First-principles data

HSE06 on r2SCAN+rVV10 geometries run on unsupported (110) nanosheet comprising 6 cationic layers of t-HfO2 (P42/nmc), top and bottom surfaces each with 2 H2O added per 26 Å², Miller indices of the 3.6 × 3.6 × 5.2 Å cell (remark: not checked against measurements; it may have no barrier to the lower form; sensitive to the arrangement of H; only metastable) finished: absolute electrostatic potential energy difference between the vacuum regions on either side of the slab = 0.00 eV
HSE06 on r2SCAN+rVV10 geometries run on rutile-structured TiO2 with W-for-Ti and N-for-O substitutions (1 and 2, respectively, per 8-f.u. supercell), lowest-energy configuration found, relaxed to zero stress, space group Cm (remark: not checked against measurements) finished: calculated band gap = 3.12 eV
HSE06 on r2SCAN geometries run on a-InGaZnO (In:Ga:Zn = 1:3:6), O atom (bonded to 2 Ga and 1 Zn; 2.98 Å from the defect) at an O vacancy (charge 0; the missing O was bonded to 1 In, 2 Ga and 1 Zn; nearest metals Ga at 1.6 Å, Ga at 1.7 Å, Zn at 1.8 Å, In at 2.8 Å and Ga at 3.2 Å) (remark: such values missed their lab check; a learned potential made the glass) finished: ¹⁷O quadrupole coupling constant (C_Q) = 4.98 MHz
GGA-PBEsol run on B2 RuAl, Cu_Ru (remark: not checked against measurements) finished: formation energy change ΔE_form for a -1.5% hydrostatic change in cell volume = -17 meV, formation energy change ΔE_form for a +1.5% hydrostatic change in cell volume = 12 meV, formation energy shift under -2% in-plane biaxial strain on (001) = -41 meV, formation energy shift under +2% in-plane biaxial strain on (001) = 6 meV, strain-induced shift in formation energy, uniaxial stress along [100], ε = -1% = -5 meV, strain-induced shift in formation energy, uniaxial stress along [100], ε = +1% = 2 meV